First-principles data

We ran r2SCAN on the (001) simple cubic Ge surface (film thickness 10.8 Å) and found that its surface energy is 0.43 J/m². In the lab, Ge (Fd-3m) shows a surface energy of 1.06 J/m² ({111} implied). When the (100) surface of RuCuAl4 in I422 (11.9 Å film) is calculated with MACE-MPA-0 (machine-learned potential), the surface energy is 1.59 J/m². When the (010) surface of Ti2CN in Pmmn (4.2 Å film) is calculated with r2SCAN (remark: doubtful: it includes the strain energy of another functional's geometry), the surface energy is 1.72 J/m². We ran r2SCAN on the (0001) BaPb3 surface in R-3m, no. 166 (film thickness 5.7 Å) (remark: doubtful: it includes the strain energy of another functional's geometry) and found that its surface energy is 0.29 J/m². We ran SevenNet-l3i5 (machine-learned potential) on the (100) surface of ZrTiO4 in Pmn21 (5.8 Å film) and found that its surface energy is 0.29 J/m². We ran PBEsol on the (010) CoGe2Ni surface in Pmc2_1, no. 26 (film thickness 17.8 Å) (remark: doubtful: it includes the strain energy of another functional's geometry) and found that its surface energy is 1.99 J/m². When the (100) Hg2MgTe3 surface in I-4m2, no. 119 (film thickness 9.2 Å) is calculated with PBE+D3 (remark: doubtful: it includes the strain energy of another functional's geometry), the surface energy is 0.35 J/m². We ran MACE-MPA-0 (machine-learned potential) on the (11-20) Hg2S2SeZn surface in P3m1, no. 156 (film thickness 8.3 Å) and found that its surface energy is 0.11 J/m². When the (11-20) surface of Y2ScAlN4 in R3m (6.5 Å film) is calculated with PBEsol, the surface energy is 1.98 J/m². When the (100) HfSSi surface in P4/nmm, no. 129 (film thickness 7.0 Å) is calculated with RPBE (remark: doubtful: it includes the strain energy of another functional's geometry), the surface energy is 1.27 J/m². When the (100) AlB2N2P surface in Imm2, no. 44 (film thickness 4.0 Å) is calculated with PBEsol, the surface energy is 1.31 J/m². We ran PBEsol on the (010) AlN4Sc2Y surface in Cm, no. 8 (film thickness 6.3 Å) and found that its surface energy is 2.34 J/m². When the (100) ordered Hf0.5Zr0.5O2 surface in Cmmm, no. 65 (film thickness 13.7 Å) is calculated with PBEsol, the surface energy is 1.02 J/m². When the (11-20) ordered AlP0.5As0.5 surface in R3m, no. 160 (film thickness 7.9 Å) is calculated with LDA (remark: doubtful: it includes the strain energy of another functional's geometry), the surface energy is 0.96 J/m². When the (010) surface of MgPbS2 in Pmmn (8.5 Å film) is calculated with r2SCAN, the surface energy is 0.27 J/m². When the (10-10) surface of LiSbTe2 in P-3m1 (11.1 Å film) is calculated with PBEsol, the surface energy is 0.38 J/m². When the (010) ordered CoAs0.5Sb0.5 surface in Cm, no. 8 (film thickness 11.0 Å) is calculated with SevenNet-0 (machine-learned potential), the surface energy is 0.92 J/m². When the (001) rock-salt NZr surface in Fm-3m, no. 225 (film thickness 13.7 Å) is calculated with revPBE (remark: doubtful: it includes the strain energy of another functional's geometry), the surface energy is 1.11 J/m². When the (111) L12 Fe3Ni surface (film thickness 4.1 Å) is calculated with MACE-MPA-0 (machine-learned potential), the surface energy is 1.90 J/m². We ran PBE on the (110) surface of Fe2PtPd in Pmmm (6.5 Å film) (remark: doubtful: it includes the strain energy of another functional's geometry) and found that its surface energy is 1.67 J/m². We ran LDA on the (11-20) surface of Zn2AsBr in R3m (8.1 Å film) and found that its surface energy is 0.32 J/m². We ran r2SCAN on the (11-20) CHf2N3Zr2 surface in R3m, no. 160 (film thickness 6.4 Å) (remark: doubtful: it includes the strain energy of another functional's geometry) and found that its surface energy is 3.12 J/m². We ran rev-vdW-DF2 on the (0001) surface of Ir2ZnSi2 in P-3m1 (16.5 Å film) (remark: doubtful: it includes the strain energy of another functional's geometry) and found that its surface energy is 1.55 J/m². When the (11-20) surface of RuPdSi4 in R-3m (8.1 Å film) is calculated with PBE, the surface energy is 1.13 J/m².